First-principles data

MoCl₅ on O-precovered Mo(110) (10.7 O/nm²), 1.12 nm² cell | RPBE//rev-vdW-DF2 (remark: the same calculation in rev-vdW-DF2 missed its lab check on clean surfaces; the layer rearranges into a higher form than its reference, and a lower one may exist; it may split as it lands; the layer has a lower arrangement that the search missed) | adsorption energy (negative values indicate binding): -0.34 eV
hexagonal gallium(III) nitride [P6₃mc], cubic stacking inclusion, four layers thick, on (0001), both faces together, repeated every 57 Å | HSE06 on r²SCAN geometries (remark: not checked against measurements) | theoretical BGN: 0.185 eV | valence band maximum relative to that of the perfect crystal: 0.096 eV | conduction band offset relative to the perfect crystal (positive upward): -0.090 eV | theoretical band gap of the perfect crystal: 3.214 eV
a-Al₂O₃ with a surface OH coverage of 7.2 per nm², WCl5 adsorbed, 1.11 nm² cell | transition-state theory on rev-vdW-DF2//r²SCAN+rVV10 (remark: not checked against measurements; includes a surface proton's move; one patch of a glass that a learned potential made; the adsorbed molecule has a nearly broken bond; the slab has a lower form) | Arrhenius parameter E_a of molecular desorption at 250 °C: 1.85 eV | common logarithm of k_des in s⁻¹ for the molecularly adsorbed species leaving intact at 150 °C: -3.1 | common logarithm of k_des in s⁻¹ for the molecularly adsorbed species leaving intact at 250 °C: 1.1 | common logarithm of k_des in s⁻¹ for the molecularly adsorbed species leaving intact at 350 °C: 3.9 | common logarithm of k_des in s⁻¹ for the molecularly adsorbed species leaving intact at 450 °C: 6.0
uncovered (010) face of NiSi in the Pnma axis convention where b is the smallest lattice constant, etch step Cl2(g) → Cl (on 1 Si) + Cl (on 2 Ni) (Cl2 breaking its Cl-Cl bond), 1.13 nm² cell | RPBE//r²SCAN+rVV10 (remark: not checked against measurements; the surface is metastable, as it has a lower form) | energy of reaction, separated reactants to product: -3.39 eV